Calculated properties

When trigonal Ni3CuAl6 in P3m1, No. 156 is calculated with r2SCAN, the DOS within ~0.2 eV of EF is 0.223 states/eV per atom. When monoclinic In2HfBr2I4 in C2/m, No. 12 is calculated with HSE06, the unit-cell edge length a is 13.54 Å, the b lattice parameter is 8.142 Å, the unit cell dimension c is 8.158 Å, the density is 4.957 g/cm³, the mean NN distance is 2.892 Å and the ∠(a, c) of the conventional cell is 126.8 degrees. When perovskite KNiF3 in Pm-3m is calculated with HSE06, the largest single-site spin moment (m_max) is 1.760 Bohr magnetons. As measured, it has an ordered moment of 1.9 μB (perovskite, for Ni, neutron diffraction). When ScPd2Co in P4/mmm is calculated with MS2, the volume per atom is 15.0 Å^3/atom.